First-principles data

Calculations on Li3Zn3PTe3 [#36] with HSE06 yield a theoretical smallest valence-to-conduction band separation at the same k-point of 2.10 eV, a theoretical band gap with SOC of 1.90 eV, a ρ_calc of 4.55 g cm⁻³ and an energy above the convex hull of competing phases of 94 meV/atom. Calculations on RbBr3 [#10] with r²SCAN+rVV10 yield a ρ_calc of 3.36 g cm⁻³, an energy above the convex hull of competing phases of 64 meV/atom and a cohesive energy per atom of 2.32 eV/atom.